DFT results

DFT-PBEsol gives a neutral Cu vacancy defect in LuCu2O4 (I41/a) (28-atom supercell) a density of states within about 0.4 eV of the Fermi level of 0.307 states/eV per atom, a spin polarisation near the Fermi level of 8.25 %, a net spin moment of the cell of 0.652 μB and a largest spin moment on one atom of 0.202 μB.